Computed values

1. conversion of H₂O₂ + Zr(OH)₃(OHf(OH)₃) to Hf(OH)₃(OOH) + Zr(OH)₄ in water, undissociated molecules at 1 mol/L in pure water, no explicit solvent: PBE0-D3(BJ)/SMD//B3LYP-D4 (remark: checked against only a few measurements) ΔrG(25 °C) 6.7 kJ/mol
2. uncovered (111) face of aluminum, C atom (bonded to 3 H and C) of intact adsorbed EtSH, coverage 0.91 per nm²: r2SCAN+rVV10 bond length d(C-H) 1.09 Å, length of the C–C bond 1.52 Å, height above the topmost non-hydrogen atom of the adsorbate-free surface 3.9 Å
3. Σ29 (730)[001] symmetric tilt grain boundary in fcc Ir: PBEsol+SOC + Landauer transport (remark: the same calculation in r2SCAN missed its lab check) area-normalized resistance 0.714 fΩ m², mean reflection coefficient for electrons 58.3 %, area-normalized Landauer conductance 0.8156 ×10¹⁵ S/m²
4. vacant O site with 2 N occupying 2 adjacent O sites, near the amorphous Al₂O₃/amorphous InGaZnO₄ interface, 1.5 Å into the amorphous InGaZnO4 from interface 1: HSE (remark: one site in one model) total spin magnetization in charge state +2 0.00 μB
5. unsupported MgO(210) film (NaCl structure, Fm-3m, 16 cation layers), 2×1 cell, with 2 H2O taken up on each face per 39 Å² cell: LDA on r2SCAN+rVV10 geometries (remark: not checked against measurements; sensitive to the arrangement of H) magnitude of the vacuum potential step across the slab 0.01 eV
6. amorphous InGaZnO₄ quenched at 3 K/ps, In atom (neighbours O at 2.05, 2.06, 2.13, 2.18 and 2.30 Å; nearest metal Zn at 3.12 Å; 4.36 Å from the defect) at interstitial H (charge 0; as H on metal; nearest metals Zn at 1.8 Å, Zn at 1.9 Å, Ga at 2.5 Å, Zn at 2.8 Å and Ga at 3.2 Å): r²SCAN (remark: a learned potential made the glass; the structure isn't a minimum in HSE06; this form is never the stable one in HSE06) s-orbital spin population in the atom's PAW sphere -0.002 electrons, p spin population ρp inside the atom's PAW sphere 0.001 electrons, nd↑ − nd↓ in the atom's PAW sphere 0.002 electrons
7. SiH₂SiH₂/NiSi(010) (Ni/Si-terminated, axis convention b < a < c): rev-vdW-DF2 (remark: some starts fell apart, so it may be short-lived) shortest Si(adsorbate)–Si(surface) bond length 2.35 Å, minimum bond length from adsorbed-species silicon to surface nickel 2.49 Å, minimum bond length from adsorbed-species hydrogen to surface nickel 1.62 Å, r_max(Si–H), adsorbate-internal bonds 1.64 Å, Si–Si bond length in the adsorbate 2.36 Å
8. clean (111) facet of Cu, reaction [C2H4S]H* + RuO4 → [C2H4S]ORuO2(OH)* at a full inhibitor layer of ethanethiol (bound by EtSH → C2H5S* + ½ H2; 6.1 per nm²), 1.48 nm² cell, gas at 10 Pa: transition-state theory on r2SCAN+rVV10 (remark: not checked against measurements; a product has no bond to the surface, and might desorb; each molecule is taken to wait as the bound ion; other bonds change too; the adsorbed precursor is ionized, so this holds only at about one per cell; with estimated vibrations) log10 of the site-normalised net rate (s⁻¹) at 150 °C, parallel reactions not considered -0.9, log10 of the site-normalised net rate (s⁻¹) at 250 °C, parallel reactions not considered -0.3, log10 of the site-normalised net rate (s⁻¹) at 350 °C, parallel reactions not considered -0.2